First-principles data

Cr2F6KTl [Fm-3m], (001) biaxial strain, ε_∥ = +3%, ε_⊥ = 0 by AM05 => max. atomic spin moment m_s 3.726 μ_B, strain energy 10.82 meV/atom, ⟨σ_∥⟩ (tension positive) 3.336 GPa
Al2BiO6Ti [P4/mmm] by HSE06 hybrid DFT => max. atomic spin moment m_s 0.971 μ_B
Cr5N12Ta5 [P321] by HSE06 hybrid DFT => max. atomic spin moment m_s 2.372 μ_B
NbO4V [P-42_1m] by LAK => max. atomic spin moment m_s 1.789 μ_B
O4TaV [P-4m2], 3 GPa by DFT (PBEsol) => max. atomic spin moment m_s 1.829 μ_B
CoKO4Pb [Pnma] by r2SCAN meta-GGA => max. atomic spin moment m_s 2.810 μ_B
HfNiO3 [R-3], AFM, alternating (10-10) planes by DFT (PBE) => max. atomic spin moment m_s 1.568 μ_B, total energy minus that of the run with ferromagnetic starting moments -0.54 meV per Ni atom
ilmenite-type MnNiO3 [R-3] by r2SCAN meta-GGA => max. atomic spin moment m_s 2.725 μ_B; vs measured: ordered moment 2.2 μB (for Mn, neutron diffraction)